Computed values

Task: estimate the HSE06 at r2SCAN's lattice result for the carbon–carbon complex (C_O–C_O) in monoclinic ZrO2 (P21/c, #14) (charge 0, at a 4-fold site of O and a 3-fold site of O, C1 symmetry, local vibrational mode: the only one, mainly a stretch of C-C) (remark: its lab check passed, but had no case like this).
Answer: harmonic wavenumber 1394 cm-1

Q: What does harmonic transition-state theory on RPBE//rev-vdW-DF2 give for the reaction CH2C(O)CHO* → CH2C(O)CO* + H* on Cu(111)?
A: The log10 of the forward rate constant in s⁻¹ (200 °C) is 3.7, the log10 of the forward rate constant in s⁻¹ (300 °C) is 5.3, the log10 of the forward rate constant in s⁻¹ (400 °C) is 6.5 and the log10 of the backward rate constant in s⁻¹ (300 °C, per site at unit coverages) is 9.4.